NaHFCl (R3m), (11-20) surface, 4.1 Å film by PET-MAD-S 1.6+D3(BJ) (machine-learned potential) -> surface energy 0.18 J/m²
hexagonal ReRu3 (#194), (0001) surface plane, 6.5 Å film by RPBE (remark: doubtful: it includes the strain energy of another functional's geometry) -> surface energy 2.61 J/m²
trigonal Hf3CN2 (#164) by DFT (PBE) -> formation energy -1.55 eV per atom
TiNb2Al9 (C2/m), (100) surface, 13.6 Å film by r²SCAN+rVV10 -> work function 4.39 eV
Nb2AlC MAX phase (#194) by DFT (PBEsol) (remark: doubtful: it includes the strain energy of another functional's geometry) -> formation energy -0.59 eV per atom
trigonal CaZrO3 (#156), (11-20) surface plane, 7.1 Å film by DFT-LDA -> theoretical smallest direct gap 3.656 eV
TiHfCN (R3m), (11-20) surface, 7.8 Å film by r²SCAN+SOC -> work function 3.22 eV
rutile HfO2, (001) surface plane, 6.4 Å film by DFT-LDA -> ionization potential 6.87 eV
ScSb3Se2Te4, 2D sheet by DFT (PBE) (remark: doubtful) -> electron affinity 4.02 eV
CdZnSn2O6 (R3), Si substituting for Sn (site 1 of 2), 1 in 8 by DFT (PBEsol) -> lattice constant a 5.348 Å, lattice constant c 14.44 Å, mean distance from the doped site to its 6 nearest neighbours 1.832 Å, change in volume per atom -2.311 %
trigonal Sn2GeSi (#156) by PET-OMAD-S (machine-learned potential) -> bulk modulus 51 GPa
layered LiCoO2 (R-3m), (11-20) surface, 8.5 Å film by DFT (PBEsol) -> work function 4.42 eV [lab value: LiCoO2 (R-3m): work function = 4.36 eV (p-type)]
Y3TlZnAsP3 (R3m) by DFT (PBE) -> volume 30.8 Å³ per atom
orthorhombic CdSnO3, (001) surface plane, 8.2 Å film by DFT (PBEsol) -> mean distance to the nearest neighbour 2.085 Å, distance between the film's outermost nuclei 7.242 Å, shortest distance between two atoms 1.978 Å
In2PSb (R3m), (11-20) surface, 6.6 Å film by DFT (PBEsol) -> electron affinity 4.60 eV
FeB-type TiSi, neutral interstitial H, 32-atom cell, Si-rich by PET-OMAD-S (machine-learned potential) -> formation energy 0.00 eV